optB86b-vdW predicts that Ta2Se (space group P4/nmm) has a monolayer ionization potential of 3.88 eV, a vacuum-level shift from one side of a freestanding layer to the other of 0.00 eV, a computed bandgap difference ΔE_g (isolated layer minus bulk crystal) of 0.00 eV, a net magnetic moment per unit area of a freestanding monolayer of 0 μB per nm² and an exfoliation energy per unit area of 34.0 meV/Å².